compound & symmetry & system & observed & functional & remark & result \\
\hline
monoclinic Ti-V-Cr compound TiV₄Cr & C2/m & v_Ti (q = 0), supercell size: 24 atoms & - & r²SCAN & - & N(E) within ~0.4 eV of E_F 1.371 states/eV per atom \\
monoclinic chromium nitride Cr₃N₂ & C2/m & - & - & MS0 & - & N(E) within ~0.4 eV of E_F 0.737 states/eV per atom \\
hexagonal Ru-Ir compound Ru₅Ir & P6̄2m & Ru_Ir (q = 0), supercell size: 36 atoms & - & r²SCAN+SOC & - & N(E) within ~0.4 eV of E_F 0.787 states/eV per atom \\
tetragonal Ti-Zr-Ga compound TiZr₂Ga₂ & P4/mbm & - & - & HSE & - & N(E) within ~0.4 eV of E_F 0.388 states/eV per atom; spin polarization near the Fermi level 13.50 %; maximum phonon frequency at Γ (simulation cell) 280.1 1/cm; maximum site-projected spin moment 1.355 μB \\
Pd₂Te₂SeS & - & Cl_Se in a sheet, substituted fraction x = 1/4 & - & HSE06+D3(BJ) & - & N(E) within ~0.4 eV of E_F 0.297 states/eV per atom \\
Heusler CeCu₂In & - & - & ordered moment = 0.1 μB (for Ce) & GGA-PBEsol & - & N(E) within ~0.4 eV of E_F 2.056 states/eV per atom; spin polarization near the Fermi level 12.29 %; maximum site-projected spin moment 0.122 μB \\
orthorhombic Ti-Cu-Al compound Ti₃CuAl₈ & Imm2 & V_Al (q = 0) (site 7 of 8), supercell size: 24 atoms & - & LDA & - & N(E) within ~0.4 eV of E_F 0.525 states/eV per atom \\
rhombohedral silver indium selenide AgInSe₂ & R3̄m & Zn_In, Zn doping level: 25% & - & HSE & - & N(E) within ~0.4 eV of E_F 0.280 states/eV per atom \\
Sc2NiAl8 & P4/mmm & Zr substituting for Sc, 1 in 8 & - & r²SCAN+SOC & - & N(E) within ~0.4 eV of E_F 0.304 states/eV per atom \\
hexagonal zirconium lead phosphide Zr₅Pb₃P & P6₃/mcm & Se_P, substituted fraction x = 1/4 & - & r²SCAN & - & N(E) within ~0.4 eV of E_F 0.498 states/eV per atom \\
cubic UO₂ & - & V_U (q = 0), supercell size: 24 atoms & - & OFR2 & doubtful & N(E) within ~0.4 eV of E_F 0.819 states/eV per atom; spin polarization near the Fermi level 91.21 % \\
NbWS2Se2 & P3m1 & neutral Nb vacancy (next to 6 Se), 48-atom cell & - & r²SCAN+rVV10 & - & N(E) within ~0.4 eV of E_F 0.289 states/eV per atom \\
Ti5Se4 & I4/m & B substituting for Se, 1 in 12 & - & HISS & - & N(E) within ~0.4 eV of E_F 0.483 states/eV per atom \\
tetragonal La-Au-In compound LaAu₃In₄ & P4/mmm & V_In (q = 0), supercell size: 32 atoms & - & HSE12 & - & N(E) within ~0.4 eV of E_F 0.367 states/eV per atom \\
monoclinic Hf₃S₂SeTe₃ & Cm & - & - & HSE06+D3(BJ) & - & N(E) within ~0.4 eV of E_F 0.079 states/eV per atom \\
hexagonal Sc-Pd-Sn compound ScPdSn & P6̄2c & Sc_Pd (q = 0) (10-fold site), supercell size: 36 atoms & - & AM05 & - & N(E) within ~0.4 eV of E_F 0.525 states/eV per atom \\
V6MnIn & Pm-3 & Zn substituting for Mn, 1 in 4 & - & GGA-PBEsol & - & N(E) within ~0.4 eV of E_F 1.070 states/eV per atom \\
orthorhombic V-Cr compound VCr₃ & Cmcm & Cᵢ (q = 0), supercell size: 32 atoms & - & MS-B86bl & - & N(E) within ~0.4 eV of E_F 0.613 states/eV per atom \\
triclinic In₆AsSb₅ & P1̄ & S_Sb (site 3 of 3), substituted fraction x = 1/10 & - & GGA-PBEsol & - & N(E) within ~0.4 eV of E_F 0.506 states/eV per atom \\
monoclinic Zr₃Ir₂NiZn₂Ga & Cm & - & - & vdW-DF-C09 & - & N(E) within ~0.4 eV of E_F 0.633 states/eV per atom \\
trigonal Hf₃W₃C₄Si₂ & P3m1 & - & - & r²SCAN & - & N(E) within ~0.4 eV of E_F 0.397 states/eV per atom \\
FeAl3Si2 & Pbcn & Ni substituting for Fe, 1 in 4 & - & MS-B86bl & - & N(E) within ~0.4 eV of E_F 0.225 states/eV per atom \\
tetragonal Mg-La-Zn-In compound MgLaZn₂In & I4̄m2 & La_In (q = 0), supercell size: 25 atoms & - & rMS-RPBEl & - & N(E) within ~0.4 eV of E_F 0.522 states/eV per atom \\
triclinic Ru-Ir-Cu-Al compound Ru₃Ir₂Cu₂Al₃ & P1̄ & - & - & HSE & - & N(E) within ~0.4 eV of E_F 0.614 states/eV per atom \\
alpha-SnO & - & Te_Sn, substituted fraction x = 1/16 & - & LDA & - & N(E) within ~0.4 eV of E_F 0.079 states/eV per atom \\
rhombohedral ruthenium manganese sulfide RuMn₃S₆ & R3̄ & Zn_Mn (site 1 of 2), substituted fraction x = 1/9 & - & GGA-PBEsol & not the ground state & N(E) within ~0.4 eV of E_F 0.558 states/eV per atom; spin polarization near the Fermi level -16.52 %; net spin magnetisation per cell 19.94 μB; maximum site-projected spin moment 2.513 μB \\
orthorhombic SrFe₂OS₂ & Pmmn & Ga_Fe, Ga doping level: 25% & - & LAK & not the ground state & N(E) within ~0.4 eV of E_F 0.280 states/eV per atom; spin polarization near the Fermi level -99.99 %; net spin magnetisation per cell 11 μB; maximum site-projected spin moment 3.507 μB \\
trigonal gold indium bismuth antimonide Au₃In₃BiSb₂ & P3m1 & Pt_Au (next to 4 In and 4 Sb), substituted fraction x = 1/12 & - & HSE & doubtful & N(E) within ~0.4 eV of E_F 0.367 states/eV per atom \\
tetragonal Fe-Rh-Sn compound FeRh₂Sn & I4/mmm & - & - & MS-B86bl & - & N(E) within ~0.4 eV of E_F 0.549 states/eV per atom; spin polarization near the Fermi level -45.67 %; maximum site-projected spin moment 3.262 μB \\
cubic Ta-Ru compound Ta₃Ru & Pm3̄n & - & - & vdW-DF3-opt2 & - & N(E) within ~0.4 eV of E_F 0.643 states/eV per atom \\
hexagonal hafnium rhodium nickel boride Hf₃Rh₃Ni₂B & P6̄2m & Rh_Ni (q = 0), supercell size: 27 atoms & - & HSE & - & N(E) within ~0.4 eV of E_F 0.319 states/eV per atom \\
orthorhombic Ag-Au-Al compound Ag₂Au₆Al & Immm & - & - & GGA-PBEsol & - & N(E) within ~0.4 eV of E_F 0.310 states/eV per atom; maximum phonon frequency at Γ (simulation cell) 190.9 1/cm \\